Compound & Functional & Remark & Result \\
\hline
Σ3 (552)/(112)[1-10] ATGB in CsCl-type RhAl & RPBE & not checked against measurements & interfacial energy of the grain boundary 1.379 J/m^2 \\
(22-43) twin in WC-type TaN & DFT (PBEsol) & not checked against measurements & interfacial energy of the grain boundary 3.470 J/m^2 \\
Σ9 (7 7 10)/(-1 -1 14)[1-10] asymmetric tilt grain boundary in bcc W & DFT (r2SCAN) & this method missed its lab check & specific grain boundary energy 2.905 J/m^2; interfacial excess volume per unit area 0.35 angstrom \\
Σ9 (552)/(-1-12)[1-10] asymmetric tilt grain boundary in CsCl-type NiAl & DFT (PBEsol) & not checked against measurements; may depend on the cell's size & interfacial energy of the grain boundary 1.160 J/m^2 \\
Σ3 [1-10] (441)/(225) ATGB in rocksalt MgO & DFT (r2SCAN) & not checked against measurements & interfacial energy of the grain boundary 1.773 J/m^2; grain boundary excess volume per unit area 0.36 angstrom \\
asymmetric 27.8° grain boundary (2 -8 7)/(-10 4 1) (Σ13) in bcc Mo & DFT (PBEsol) & not checked against measurements & specific grain boundary energy 2.1 J/m^2 \\
Σ7 (321)[-111] symmetric tilt grain boundary in CsCl-type RuAl & RPBE & not checked against measurements & interfacial energy of the grain boundary 1.351 J/m^2 \\
the Σ17 (410)[001] symmetric tilt grain boundary in rock-salt TiC & RPBE & not checked against measurements & interfacial energy of the grain boundary 2.286 J/m^2 \\
Σ5 (001) twist grain boundary in CsCl-type IrAl & RPBE & not checked against measurements; a lower structure may exist & interfacial energy of the grain boundary 1.315 J/m^2 \\
the asymmetric 52.2° grain boundary (3 -4 0)/(2 -11 10) (Σ75) in fcc Au & DFT (r2SCAN) & not checked against measurements; sensitive to the k-points; may depend on the cell's size & specific grain boundary energy 0.38 J/m^2 \\
asymmetric 26.5° grain boundary (7 -12 4)/(-13 -6 2) (Σ19) in fcc Rh & DFT (PBEsol) & not checked against measurements & specific grain boundary energy 1.92 J/m^2 \\
the Σ27 (552)[1-10] symmetric tilt grain boundary in fcc Ir & DFT (PBEsol) & the same calculation in r2SCAN missed its lab check & interfacial energy of the grain boundary 1.640 J/m^2 \\